Simulation summary

Compound  Case  Functional  Remark  Adsorbed-product state energy with respect to the isolated reactants [eV]  net reaction energy with reactants and products at infinite separation [eV]
amorphous HfO2 with 6.7 F per nm²  reaction [C4H9S]* + MoCl5 → Cl* + [C4H9S]MoCl4 at a full inhibitor layer of butanethiol (bound by BuSH + F* → C4H9S* + HF; 4.2 per nm²), less one molecule per cell,, 1.19 nm² cell  HSE06-D3(BJ)//r2SCAN+rVV10  not checked against measurements; one patch of a glass that a learned potential made; the slab has a lower form  -1.44  -0.03